diamond cubic Si (space group Fd-3m), Ta on Si's site, charge 0, spin 1/2, about D2d symmetry | r2SCAN on HSE06 geometries | total silicon spin population: 0.34 electrons | total tantalum spin population: 0.66 electrons